Computed values

formula & space group & case & functional & remark & result \\
\hline
wurtzite AlN & P6$_3$mc & defect pair of aluminum-site calcium and a nitrogen vacancy (CaAl–VN), charge -1, spin 1/2, about C1 symmetry, nucleus: Al with 3 N at 1.88 to 1.94 Å, 3.17 Å from the atom with the most spin & DD-PBE0 on HSE06 geometries & the sign means little, as η is near 1 & e²qQ/h of ²⁷Al 4.24 MHz \\
RuCl₂(CO)₃ on Cl-precovered Ru(0001) (3.9 Cl/nm²) & - & 1.02 nm² cell & optB88-vdW//rev-vdW-DF2 & the same calculation in rev-vdW-DF2 missed its lab check on clean surfaces; the layer rearranges into a higher form than its reference, and a lower one may exist & chemisorption or physisorption energy (negative if bound) -4.01 eV \\
tetragonal ZrSiO$_4$ & I4$_1$/amd & defect pair of silicon-site phosphorus and a hydrogen interstitial (P$_{Si}$–H$_{i}$), charge -1, spin 1/2, about C1 symmetry, nucleus: O with 1 Si at 1.61 Å and 2 Zr at 2.20 to 2.22 Å, 2.22 Å from the atom with the most spin & DD-PBE0 on HSE06 geometries & this charge is never the stable one & isotropic hyperfine interaction with the oxygen-17 nucleus 5.59 MHz; anisotropic ¹⁷O hyperfine coupling constant b (A∥ = a + 2b) -1.55 MHz; atomic spin population (Voronoi partitioning) 0.036 electrons \\
thermal MoCl$_5$/Si$_2$H$_6$ ALD of MoSi$_2$ on tetragonal MoSi$_2$(110) with Mo/Si termination & - & doses: 10 Pa for 2 s then 100 Pa for 10 s, with 5 s purges & a mean-field microkinetic model on rev-vdW-DF2 (worse than guessing on published processes) & this model missed its lab check; some by-products' volatility is assumed; the precursor may go on decomposing, so the real window may end far lower; the film may be impure; by-products leave only because the model's crowding weakens their binding; a dose's limit may be the assumed depth at some temperatures & lowest deposition temperature within the ALD window, scanned from 50 to 400 °C 325 °C; maximum deposition temperature within the ALD window, scanned from 50 to 400 °C 400 °C \\
a-In-Zn-O (cation ratio In:Zn = 2:1) & - & O atom (bonded to 1 In and 2 Zn; 1.99 Å from the defect) at interstitial H (charge +1; as a hydroxyl; nearest metals Zn at 2.4 Å, Zn at 2.6 Å, In at 2.7 Å, In at 2.9 Å and In at 2.9 Å) & HSE06 on r²SCAN geometries & such values missed their lab check; a learned potential made the glass & NQCC C_Q for ¹⁷O -5.09 MHz \\
a-Ga-Zn-O (cation ratio Ga:Zn = 2:1) & - & O atom (bonded to 1 Ga and 2 Zn; 3.71 Å from the defect) at an O vacancy (charge 0; the missing O was bonded to 2 Ga and 1 Zn; nearest metals Zn at 1.3 Å, Ga at 1.6 Å, Ga at 2.8 Å, Ga at 3.2 Å and Ga at 3.5 Å) & LAK on r²SCAN geometries & such values missed their lab check; a learned potential made the glass; includes a lasting rearrangement of the glass & NQCC C_Q for ¹⁷O 4.16 MHz \\
rhombohedral LaAlO$_3$ & - & aluminum-site lithium (LiAl) & r²SCAN with HSE06 band edges & a further charge may be stable & highest stable charge state 0.00 e; lower end of the stable charge-state range -2 e \\
orthorhombic (Pca2_1) Hf$_{0.5}$Zr$_{0.5}$O$_2$(001) ferroelectric capacitor with Mo(110) electrodes at zero bias & - & 8 cation planes thick, ordered alloy, bcc Mo strained to fit the film, abrupt single-domain model, polarization counted from cubic fluorite, polarized from bottom to top, with one added H atom between cation planes 7 and 8 from the bottom, one per 79 Å², neutral cell & LDA on r²SCAN+rVV10 geometries & not checked against measurements & formation energy of the added H, relative to H$_2$ at 0 K, uncorrected -0.06 eV \\
N_O near the a-HfO$_2$/a-InGaZn$_4$O$_7$ interface & - & 2.9 Å into the amorphous InGaZn4O7 from interface 2, at a site bonded to 1 Ga + 3 Zn & TASK & one site in one model; a metastable level in HSE06; includes a wider rearrangement of the stack; not converged with the cell's size; its depth differs with its charge; the same calculation in HSE06 missed its lab check & E$_t$ − E$_v$ (+2/+1), a-InGaZn$_4$O$_7$ 1.18 eV \\
GaAl3P4 & P-43m & Pd on Al's site, an ordered alloy & r²SCAN with HSE06 band edges & such peaks were too low in GaN & emission maximum assuming radiative hole capture by a center of charge -1 0.99 eV \\
Cl-modified Si(100) (10.2 Cl nm⁻² added to the bare p(2×2) buckled-dimer reconstruction) & - & one impact of a neutral 25 eV H atom, incident along the normal, aimed at a point 0.1 Å from the highest Si atom, on a line that passes 1.85 Å from Cl 1.0 Å above the top and 0.10 Å from Si at the top, slab at 0 K, at the moment of the greatest force on the projectile & r²SCAN+rVV10 on r²SCAN geometries & not checked against measurements; the pseudopotentials make the closest collision's repulsion too low; one trajectory, not a mean & potential energy with respect to the substrate at rest and the projectile at infinite separation 23.38 eV \\
a bilayer of MoSSe (S-Mo-Se from the bottom) on MoSSe (Se-Mo-S from the bottom) midway between AbA BcB and AbA CaC stacking & - & at +2% biaxial strain, sites lettered from the bottom, anions in capitals & optB86b-vdW & not checked against measurements; sensitive to the choice of valence shells & energy relative to AbA BcB stacking 18.04 meV per unit cell; distance from the top atomic plane of the lower layer to the bottom atomic plane of the upper layer 3.081 angstrom \\
amorphous InGaZnO_x (In/Ga/Zn molar ratio 4/1/1) & - & O atom (bonded to 3 In; 3.90 Å from the defect) at an O vacancy holding one H (charge -1; as H on metal; the missing O was bonded to 4 In; nearest metals In at 1.8 Å, In at 2.1 Å, In at 2.5 Å, In at 2.5 Å and Ga at 3.4 Å) & LAK on r²SCAN geometries & such values missed their lab check; a learned potential made the glass; it may ionize in a larger cell; metals trap two of the electrons, and in HSE06 such forms are almost never as stable as charge +1 & NQCC C_Q for ¹⁷O 4.31 MHz \\
saddle-point configuration for an inward N hop at the Mo(111) surface & - & the most weakly bound atom of an adsorbed layer of 5.8 N atoms/nm² (3 per cell), with the others left on the surface, between its most stable site on the surface and that up to 2.15 Å deep & rev-vdW-DF2 & - & z(N) − z(top atoms of clean surface) -1.85 angstrom; nearest-neighbor N–Mo distance 1.93 angstrom; nearest-neighbor N–N distance between this atom and the rest of the layer 3.15 angstrom; Bader charge on N -1.32 e \\
gas-phase proton-transfer reaction Rh(OH)Cl$_2$ + H$_2$O → Rh(OH)$_2$Cl + HCl & - & - & CCSD(T)//ωB97X-D3(BJ) & the same calculation in ωB97M-V missed its lab check on transition metals' reaction enthalpies; a ground state's spin is unsure & ΔH$_{rxn}$ at 298 K 43.6 kJ mol⁻¹ \\
a-HfO$_2$ with OH coverage of 6.7 nm⁻² & - & W atom (in Cl5W; bonded to 5 Cl, and to O of the surface) of reacted WCl6 (split into Cl5W (on Hf and O) and Cl (on Hf)), coverage 0.84 per nm² & r²SCAN ΔSCF on r²SCAN+rVV10 geometries & its lab check passed, but had no case like this; one small patch, and a learned potential made the glass; its calibration, in a metal, may not carry over; other products may be lower; less sure, as electrons probably drifted into a level that the hole pulls down; functionals disagree widely; less sure for a transition metal in a compound & W 4f7/2 core ionization energy (relative to the vacuum level of the surface with no adsorbate, calibrated using one experimental peak) 40.79 eV \\